The carbon–phosphorus complex (C_O–P_Si) in alpha-quartz silica (q = +1, point group C1) was studied in PBEsol at r2SCAN's lattice, where its average P–O bond length over 3 bonds to the defect P equals 1.549 Å and its length of the defect's C-P bond equals 1.712 Å.